Simulation summary

Formula, Space group, System, expt., Theory, Remark, Surface formation energy [J/m²]
Ta4HfC5(100) surface, C2/m, 4.6 Å slab, -, DFT-PBEsol, -, 4.15
GaCuSeTe(010) surface, Cc, 12.3 Å slab, -, DFT-PBEsol, -, 0.40
In3Lu(111) surface, Pm-3m, 7.8 Å slab, -, BLYP, doubtful: it includes the strain energy of another functional's geometry, 0.30
Al5P3As2(11-20) surface, R3m, 3.9 Å slab, -, DFT-PBEsol, -, 0.74
ZrTi2N3, P-3m1, "(10-10) surface, 5.3 Å film", -, PET-MAD-S 1.6 (machine-learned potential), -, 2.90
TiWO4(100) surface, I-4m2, 7.8 Å slab, -, DFT (r2SCAN), doubtful: it includes the strain energy of another functional's geometry, 1.01
BeK4PAs(11-20) surface, R3m, 14.2 Å slab, -, PET-MAD-S 1.6 (machine-learned potential), -, 0.36
AlGaNi2(110) surface, Fm-3m, 8.1 Å slab, -, DFT-PBEsol, -, 1.57
ZrSiC2, P63mc, "(11-20) surface, 6.6 Å film", -, revPBE, doubtful: it includes the strain energy of another functional's geometry, 1.10
TiNbRuAl2, I4mm, "(110) surface, 8.7 Å film", -, DFT (LDA), doubtful: it includes the strain energy of another functional's geometry, 2.17
NbYBa2O6(110) surface, Fm-3m, 11.9 Å slab, -, DFT (r2SCAN), -, 1.39
2H delafossite GaCuO2(11-20) surface, -, 7.6 Å slab, -, DFT-PBE, -, 0.90
In6P3Sb2As(010) surface, Cm, 13.0 Å slab, -, DFT-PBEsol, -, 0.46
Ga-I(010) surface, -, 7.8 Å slab, Ga (Cmce): mean surface energy 0.77 J/m² (293 K), PET-MAD-S 1.6 (machine-learned potential), -, 0.97
rutile TiO2, P42/mnm, "(100) surface, 4.6 Å film", "TiO2 (rutile, P42/mnm): mean surface energy 2.2 J/m² (anhydrous surface)", PBE+U, doubtful: it includes the strain energy of another functional's geometry, 0.73
InAlO3, P63/mmc, "(10-10) surface, 11.3 Å film", -, PBEsol+D3, doubtful: it includes the strain energy of another functional's geometry, 1.43